## bare Al(111) surface, N atom (bonded to 3 Al of the surface) of reacted NO (split into N (on Al) and O (on Al)), coverage = 0.91/nm2
r2SCAN+rVV10 results
remark: other products may be lower
min. N-Al bond length (to surface): 1.82 Å
longest N–Al bond length to the surface: 1.83 Å
perpendicular height above the outermost heavy atom of the adsorbate-free substrate: 0.9 Å

## bare AlN(10-10), surface N atom (bonded to 3 Al, and to Sn of the adsorbate; 0.1 Å above the adsorbate-free surface's top heavy atom) beside reacted Sn(NMe2)4 (split into C4H12N2Sn (on Al and N), C2H6N (on Al and N) and C2H6N (on Al)), coverage 0.59 per nm²
r2SCAN+rVV10 results
remark: other products may be lower
minimum N–Al bond length: 1.85 Å
maximum bond distance r_max(N–Al): 1.88 Å
N–Sn bond length to the adsorbate: 2.28 Å